Simulation summary

Calculations on monoclinic In2Ga4PAs5 (Cm, no. 8) with DFT-r2SCAN yield a unit-cell edge length a of 13.54 Å, a b of 4.080 Å and a cell parameter along the c axis of 11.60 Å.